{"compound": "clean Si(100)-p(2×2) asymmetric-dimer surface after addition of 10.2 Cl/nm²", "system": "one impact of a neutral 25 eV Ar atom, incident along the normal, aimed at a point 0.1 Å from the highest Si atom, on a line that passes 1.85 Å from Cl 1.0 Å above the top and 0.10 Å from Si at the top, slab at 0 K, depths below the host's highest atom, negative above it", "method": "r²SCAN molecular dynamics", "remark": "one trajectory, not a mean", "increase in potential energy at t = 1.2 fs [eV]": -0.02, "increase in potential energy at t = 7.1 fs [eV]": 0.10, "increase in potential energy at t = 13.1 fs [eV]": 1.02, "increase in potential energy at t = 19.2 fs [eV]": 4.73, "increase in potential energy at t = 26.5 fs [eV]": 12.77, "increase in potential energy at t = 30.4 fs [eV]": 15.33}
{"compound": "displacement of one H2O from aqueous [Ru(H2O)6]³⁺ by F⁻ to form [RuF(H2O)5]²⁺", "method": "r²SCAN-D4/SMD//B3LYP-D4 with no outer waters", "remark": "the same calculation in ωB97M-V/SMD missed its lab check; the method's mean absolute error on like measurements is 8.8 log units", "log₁₀ K_bind (25 °C)": 23.4}